Calculated properties

GGA-PBEsol gives a (10-10)-oriented LiRhS$_{2}$ surface (No. 164) (film thickness 9.3 Å) a vacuum work function of 5.29 eV.

r²SCAN predicts that a (10-10)-oriented Pt$_{3}$B$_{2}$ surface (No. 167) (film thickness 6.8 Å) has a vacuum work function of 5.31 eV.

GGA-PBEsol predicts that a (11-20)-oriented AuSn$_{2}$Bi surface (No. 160) (film thickness 4.3 Å) has a vacuum work function of 4.55 eV.

DFT-LDA predicts that a (10-10)-oriented HfPdIn surface (No. 189) (film thickness 19.7 Å) has a vacuum work function of 4.15 eV.

MGGAC predicts that a (110)-oriented Ta$_{2}$MoFe surface (No. 225) (film thickness 6.6 Å) (remark: doubtful) has a vacuum work function of 4.81 eV.

HSE gives the (100) surface of Pt2CuAl (I4/mmm) (4.0 Å film) (remark: doubtful) a vacuum work function of 5.08 eV.

TASK gives a two-dimensional (2D) nanosheet of Mo$_{2}$S$_{3}$Te (No. 26) (N = 3 layers) (remark: doubtful) a vacuum work function of 5.99 eV.

SG4 gives a (010)-oriented Sc$_{3}$RhGaAl$_{2}$Sn$_{2}$ surface (No. 38) (film thickness 12.0 Å) a vacuum work function of 3.63 eV.

GGA-PBEsol predicts that a (010)-oriented Ag$_{2}$Al surface (No. 11) (film thickness 6.0 Å) has a vacuum work function of 4.21 eV.

DFT-LDA predicts that Ge substituting for Ga (next to 1 In and 3 S) in a sheet of In2Ga2S3Se (25% Ge) (remark: doubtful) has a vacuum work function of 4.88 eV.

optB86b-vdW predicts that a (001)-oriented RhAsP surface (No. 14) (film thickness 11.0 Å) has a vacuum work function of 5.05 eV.

r2SCAN+rVV10 predicts that a (10-10)-oriented CaZnIn surface (No. 189) (film thickness 12.6 Å) has a vacuum work function of 3.14 eV.

r²SCAN gives a (101) film of CuInSn (about 11 Å thick ({111} on the underlying cubic axes)) a vacuum work function of 4.27 eV.

BEEF-vdW gives a (10-10) film of HfAgZn (about 13 Å thick (on the ordered crystal's own axes)) a vacuum work function of 4.31 eV.

r2SCAN+D3(BJ) gives a (100)-oriented La$_{3}$Zn$_{2}$Ga surface (No. 65) (film thickness 10.5 Å) a vacuum work function of 2.87 eV.

SG4 gives a (110)-oriented PtNi$_{2}$CuAl$_{4}$ surface (No. 99) (film thickness 6.2 Å) a vacuum work function of 4.73 eV.

HSE predicts that a (001)-oriented TiCoAl surface (No. 63) (film thickness 10.0 Å) has a vacuum work function of 4.11 eV.

r2SCAN-L predicts that the (10-10) surface of Ti3Ir2NiGa3 (P-62m) (18.4 Å film) has a vacuum work function of 4.26 eV.

optPBE-vdW predicts that a (100)-oriented MoCo$_{3}$ surface (No. 59) (film thickness 4.0 Å) has a vacuum work function of 5.10 eV.

HSE12 gives a (110) film of Zr2MnRh (about 11 Å thick, with Fe for the outermost Mn) a vacuum work function of 4.12 eV.

r²SCAN gives a (10-11)-oriented Fe$_{8}$Al$_{3}$ surface (No. 166) (film thickness 10.3 Å) a vacuum work function of 4.07 eV.

MS0 predicts that a (110)-oriented Hf$_{2}$InB$_{2}$ surface (No. 65) (film thickness 12.1 Å) has a vacuum work function of 3.63 eV.

HSE predicts that a (001)-oriented Pd$_{2}$Al surface (No. 62) (film thickness 7.8 Å) has a vacuum work function of 4.43 eV.

r²SCAN gives a (101)-oriented Hf$_{4}$GeSi surface (No. 124) (film thickness 4.1 Å) a vacuum work function of 3.67 eV.

r2SCAN+D3(BJ)-ATM predicts that a (110)-oriented Ti$_{6}$N$_{5}$ surface (No. 12) (film thickness 4.3 Å) has a vacuum work function of 3.35 eV.

HSE gives the (10-10) surface of RhPt2Zn (R-3m) (7.9 Å film) (remark: doubtful) a vacuum work function of 4.86 eV.

HSE gives a (001)-oriented MgRh$_{2}$Si surface (No. 63) (film thickness 14.0 Å) a vacuum work function of 3.87 eV.

r²SCAN gives the (110) surface of Ir2PtNiAl4 (P4mm) (10.4 Å film) a vacuum work function of 5.00 eV.

GGA-PBEsol gives a (100)-oriented TiTa$_{2}$NbC$_{4}$ surface (No. 119) (film thickness 8.8 Å) a vacuum work function of 3.65 eV.

DFT-LDA predicts that the (100) surface of ThNiSi (I41md) (8.1 Å film) has a vacuum work function of 3.96 eV.

MVS predicts that a sheet of HfZr2TiTe8 (P2/m) (1 layer) has a vacuum work function of 5.09 eV.

r²SCAN gives a (110)-oriented Sc$_{3}$Rh$_{2}$Pt surface (No. 123) (film thickness 9.1 Å) a vacuum work function of 3.95 eV.